Simulation summary

| compound | space group | system | functional | ¹³C hyperfine tensor eigenvalue with the smallest absolute value [MHz] | principal ¹³C hyperfine coupling constant of intermediate magnitude [MHz] | principal ¹³C hyperfine coupling constant of largest magnitude [MHz] | core-polarization contribution to the ¹³C isotropic hyperfine coupling constant [MHz] |
|---|---|---|---|---|---|---|---|
| carbon | Fd-3m | point defect Os_{C}, charge -1, spin 1/2, about C3v symmetry, nucleus: C with 3 C at 1.50 Å and 1 Os at 1.82 Å, 1.82 Å from the atom with the most spin | HSE06 hybrid DFT | 48.2 | 48.2 | 114 | -23.5 |